Computed values

Compound  System  Functional  Remark  Electron-impact ionization rate coefficient (Maxwellian electrons, kT = 2 eV) [m³/s]  Electron-impact ionization rate coefficient (Maxwellian electrons, kT = 3 eV) [m³/s]  Electron-impact ionization rate coefficient (Maxwellian electrons, kT = 5 eV) [m³/s]  Electron-impact ionization rate coefficient (Maxwellian electrons, kT = 10 eV) [m³/s]
gaseous GaH2(AsH3)  name: (arsine)dihydridogallium  binary-encounter-Bethe (BEB) theory on Hartree-Fock orbitals with an ωB97M-V threshold  not checked against measurements  9.4e-16  4.6e-15  2.1e-14  8.3e-14
gaseous HfBr4  name: hafnium tetrabromide  binary-encounter-Bethe (BEB) theory on Hartree-Fock orbitals with an ωB97M-V threshold  not checked against measurements; Hartree-Fock's electronic state may differ from DFT's  4.4e-16  4.1e-15  2.9e-14  1.4e-13
gaseous Ni(C2H4)(CO)2  name: dicarbonyl(ethylene)nickel  binary-encounter-Bethe (BEB) theory on Hartree-Fock orbitals with an ωB97M-V threshold  not checked against measurements; its ionization threshold is unsure; Hartree-Fock's electronic state may differ from DFT's  2.9e-16  2e-15  1.2e-14  7e-14
gaseous OsMe  name: methylosmium  binary-encounter-Bethe (BEB) theory on Hartree-Fock orbitals with an ωB97M-V threshold  not checked against measurements; Hartree-Fock's electronic state may differ from DFT's  6.7e-16  3.9e-15  1.9e-14  8.1e-14
gaseous IrI3  name: iridium triiodide  binary-encounter-Bethe (BEB) theory on Hartree-Fock orbitals with an ωB97M-V threshold  not checked against measurements; its ionization threshold is unsure; Hartree-Fock's electronic state may differ from DFT's; a ground state's spin is unsure  1.3e-15  8.6e-15  4.5e-14  1.9e-13
gaseous Ni(MeCp)H  name: hydrido(methylcyclopentadienyl)nickel  binary-encounter-Bethe (BEB) theory on Hartree-Fock orbitals with an ωB97M-V threshold  not checked against measurements; its ionization threshold is unsure; Hartree-Fock's electronic state may differ from DFT's  6.4e-16  4.2e-15  2.3e-14  1.1e-13
gaseous Ta(NH2)4  name: tetraamidotantalum  binary-encounter-Bethe (BEB) theory on Hartree-Fock orbitals with an ωB97M-V threshold  not checked against measurements; Hartree-Fock's electronic state may differ from DFT's  1.3e-15  6e-15  2.8e-14  1.2e-13
gaseous WClBr4  name: tetrabromochlorotungsten  binary-encounter-Bethe (BEB) theory on Hartree-Fock orbitals with an ωB97M-V threshold  not checked against measurements; its ionization threshold is unsure; Hartree-Fock's electronic state may differ from DFT's  6.9e-16  5.4e-15  3.4e-14  1.7e-13